[PBEsol] Co2Cu (space group #123), keeping the Ga2Cu lattice: density of states within about 0.2 eV of the Fermi energy = 2.070 states/eV per atom, average electron speed at the Fermi level = 1.728 10⁵ m/s, spin polarization P close to the Fermi level = -83.20 %, highest spin moment of any atom = 1.935 μ_B
[WC] half-Heusler FeSbTa, ε_biax = -0.5% in the (001) plane (remark: doubtful): CBM effective mass = 0.33 m0
[r2SCAN] NaCl-type argentous fluoride, ε_biax = -0.5% in the (110) plane: calculated electronic band gap = 0.00 eV [experiment: unstrained AgF (rocksalt, Fm-3m): band gap = 2.8 eV (indirect)]
[HSE06@PBE] molybdenum(IV) selenide, nanosheet, keeping the MoS2 lattice: calculated electronic band gap = 1.84 eV
[PBE] MnGaAlTe4, sheet: density of states within about 0.2 eV of the Fermi energy = 0.296 states/eV per atom, spin polarization P close to the Fermi level = 26.93 %, highest spin moment of any atom = 4.041 μ_B
[PBE] MgO2Zn (space group #31), ε_biax = +2% in the (001) plane, all other strains zero: CBM effective mass = 0.25 m0
[PBEsol] C4CrTi2Zr (space group #12), ε_biax = -0.5% in the (001) plane: longest Ti bond length in the first coordination shell = 2.221 Å, strain perpendicular to the (001) plane = 0.301 %
[PBEsol] Cd3HgTe4 (space group #156), ε_biax = -0.5% in the (0001) plane: strain perpendicular to the (0001) plane = 0.385 %